Calculated properties

Zn₂BeMoN₄ (space group Pc)
functional: the RPA on the volume (on PBEsol's orbitals)
V0 (RPA): 11.09 Å3/atom

Li₂BeGeO₄ (space group C222₁)
functional: HSE06 hybrid DFT
calculated bandgap: 6.38 eV

Na₃Bi₅O₁₂ (space group Pm)
functional: r2SCAN meta-GGA
ΔHf: -1.24 eV atom⁻¹

PaUTc₂ (space group Fm-3m)
functional: DFT (PBE)
volume: 19.7 Å3/atom

Th₆IrAl₂ (space group I4/m)
functional: DFT (PBE)
volume: 27.2 Å3/atom

B1 LaBi
functional: r2SCAN meta-GGA
volume: 37.0 Å3/atom

NaF (space group Cmmm)
functional: r2SCAN meta-GGA
magnetic moment per atom: 0.00 μ_B/atom

cubic CsPbF3 (space group Pm-3m)
functional: r²SCAN+rVV10
ΔHf: -2.73 eV atom⁻¹

TcAl₂ (space group I4/mmm)
functional: r2SCAN meta-GGA
remark: the magnetic order is undecided
largest atom-resolved magnetic moment: 0.52 μ_B
net magnetization: 0.22 T
absolute DOS spin polarization at EF: 50 %
energy by which FM order is favored over the best competing order: 5 meV per magnetic atom

Na₂Au₃Tl (space group R-3m)
functional: DFT (PBE)
volume: 22.9 Å3/atom

Mn₅Ni₆P₆ (space group I4/mmm)
functional: r²SCAN+rVV10
magnetic moment per atom: 0.23 μ_B/atom

cubic Laves phase HfZn₂
functional: DFT (PBE)
ΔHf: -0.22 eV atom⁻¹

NaLaW2O8 (space group I-4), gap: HSE06, wavelength: 589, thickness: 500
functional: r²SCAN with independent particles and HSE06's gap
high-frequency dielectric constant ε∞ in the independent-particle approximation: 3.90

K2ZnSiS4 (space group C2)
functional: r²SCAN+rVV10
volume: 25.2 Å3/atom

BaMn₂O₃ (space group Immm)
functional: PBEsol+DMFT at 600 K, paramagnetic
largest instantaneous local magnetic moment along one axis from DMFT: 4.83 μ_B
maximum persistent local magnetic moment along one axis in the paramagnetic state (DMFT): 4.8 μ_B
PM-phase electronic gap within DMFT: 2.7 eV

CoVI₅ (space group P-1)
functional: r²SCAN+U+rVV10
largest atom-resolved magnetic moment: 2.60 μ_B
net magnetization: 0.00 T
energy by which FM order is favored over the best competing order: -3 meV per magnetic atom

RhPt2Al2 (space group I4/mmm)
functional: r2SCAN meta-GGA
ΔHf: -0.98 eV atom⁻¹

Fe₂AsS₃ (space group Pm)
functional: r2SCAN meta-GGA
density: 5.51 g/cm3
energy relative to the most stable decomposition products: 38 meV atom⁻¹
atomization energy per atom: 3.92 eV atom⁻¹
electronic density of states at the Fermi level N(EF): 0.07 per eV per atom

BeHPO₄·H₂O (space group Cc)
functional: r2SCAN meta-GGA
ΔHf: -1.93 eV atom⁻¹

MoCrB₄ (space group R-3m), spin-unpolarized
functional: r2SCAN meta-GGA
G-modulus: 239 GPa
modulus of elasticity: 565 GPa

Mn₄FeCo₂ (space group P4/nmm)
functional: r2SCAN meta-GGA
density: 7.36 g/cm3
atomization energy per atom: 4.02 eV atom⁻¹
electronic density of states at the Fermi level N(EF): 0.44 per eV per atom

NaAg₃Fe₂O₆ (space group C2/m)
functional: r²SCAN+U
volume: 12.6 Å3/atom

LiLa2VO6 (space group P21/c)
functional: DFT (PBE)
density: 5.94 g/cm3
energy relative to the most stable decomposition products: 79 meV atom⁻¹
atomization energy per atom: 6.34 eV atom⁻¹

Fe₃Rh (space group Fm-3m)
functional: DFT (PBE)
largest atom-resolved magnetic moment: 2.91 μ_B
net magnetization: 2.12 T
absolute DOS spin polarization at EF: 26 %
energy by which FM order is favored over the best competing order: 107 meV per magnetic atom
experiment: Fe0.75Rh0.25 (alloy): saturation moment per atom 2.39 μB (0 K)